First-principles data

Calculations on the (11-20) surface of W6Ag (R-3) (11.9 Å film) with PBEsol yield a density of states N(E) averaged over approximately EF ± 0.2 eV of 0.871 states/eV per atom.